First-principles data

α-cristobalite GeO2 in P41212, (100) surface, 12.5 Å film / DFT-HSE06 / valence band maximum below the vacuum level 9.3 eV
(11-20) Sr3NBi surface in No. 194, 7.2-Å-thick slab / DFT-r2SCAN / valence band maximum below the vacuum level 2.5 eV
HgSe in Pmmn, (001) surface, 6.4 Å film / HSEsol / valence band maximum below the vacuum level 5.4 eV [expt.: HgSe (F-43m): ionisation energy = 5.8 eV (photoelectric threshold)]
(001) SiN2 surface in No. 205, 11.1-Å-thick slab / DFT-HSE06 / valence band maximum below the vacuum level 6.7 eV
(010) RbHgF2Br surface in No. 11, 7.3-Å-thick slab / DFT-PBEsol / valence band maximum below the vacuum level 6.4 eV
(100) anti-B-sesquioxide-type Mg3N2 surface in No. 12, 15.3-Å-thick slab / r2SCAN+rVV10 / valence band maximum below the vacuum level 4.3 eV
La2SeF2Cl2 in R-3m, sheet, 2 layers / r2SCAN+D3(BJ) / valence band maximum below the vacuum level 7.0 eV
(100) LaInOSe2 surface in No. 129, 4.1-Å-thick slab / DFT-r2SCAN / valence band maximum below the vacuum level 5.5 eV